Compound & Symmetry & Case & Functional & Remark & E_form [eV] \\
\hline
tetragonal HfBaO₂S & P4mm, #99 & neutral hafnium self-interstitial, 30-atom cell, from the pure elements & DFT-PBE & doubtful: it includes the strain energy of another functional's geometry & 3.30 \\
tetragonal Sc₂BC₂ & I4/mmm, #139 & neutral interstitial nitrogen, under -0.75% of biaxial strain in the (001) plane, 25-atom cell, from the pure elements & DFT-PBEsol & - & 0.16 \\
2H-SnS2 & P-3m1 & neutral Li interstitial, 27-atom cell, S-rich & SevenNet-l3i5+D3(BJ) (machine-learned potential) & - & -2.15 \\
cubic Sc₄Ir₇Si₆ (scandium iridium silicide) & Im3̄m, #229 & neutral iridium vacancy defect (6-fold site), 34-atom cell, from the pure elements & DFT-PBEsol & - & 5.50 \\
rhombohedral HfSiC₂ & R3m, #160 & neutral carbon vacancy defect (next to 3 Hf and 1 Si), 28-atom cell, from the pure elements & RPBE & doubtful: it includes the strain energy of another functional's geometry & 1.21 \\
rhombohedral Zr₃NbC₄ (zirconium niobium carbide) & R3̄m, #166 & neutral carbon vacancy defect (next to 3 Nb and 3 Zr), 32-atom cell, from the pure elements & MACE-MPA-0 (machine-learned potential) & - & 0.82 \\
MgSiO3 & R3c & neutral Si vacancy, 40-atom cell, from the pure elements & DFT-r2SCAN & - & 13.88 \\
monoclinic ordered Zr₀.₂Ti₀.₈N & C2/m, #12 & neutral titanium vacancy defect (site 2 of 2), 30-atom cell, from the pure elements & revTPSS & doubtful: it includes the strain energy of another functional's geometry & 3.52 \\
tetragonal In₃P₂Sb & I4̄m2, #119 & neutral antimony on the phosphorus site, 30-atom cell, from the pure elements & DFT-PBEsol & - & 0.30 \\
NaSb3F10 & P63 & neutral Cu interstitial, 28-atom cell, from the pure elements & WC & doubtful: it includes the strain energy of another functional's geometry & 2.70 \\
trigonal Hg₃Cd₃Se₅Te & P3m1, #156 & neutral selenium self-interstitial, 36-atom cell, from the pure elements & PW91 & doubtful: it includes the strain energy of another functional's geometry & 1.20 \\
L12 Pt₃Ni & - & neutral nickel on the platinum site, 32-atom cell, Pt-rich & PET-OMat-S (machine-learned potential) & - & 0.31 \\
tetragonal Bi₂O₂Se & I4/mmm, #139 & neutral oxygen vacancy defect, 25-atom cell, from the pure elements & DFT-PBEsol & - & 3.35 \\
Zr6MnTe2 & P31m & neutral Mn-on-Te antisite, 27-atom cell, from the pure elements & DFT-PBE & - & 2.68 \\
rhombohedral Li-In-Ga compound Li₃InGa & R3m, #160 & neutral indium on the gallium site, 35-atom cell, from the pure elements & PET-OMAD-S (machine-learned potential) & - & 0.01 \\
rhombohedral Sc₂In₂AlN₅ (scandium indium aluminum nitride) & R3m, #160 & neutral indium vacancy defect (site 2 of 2), 40-atom cell, from the pure elements & PET-OMat-S+D3(BJ) (machine-learned potential) & - & 4.34 \\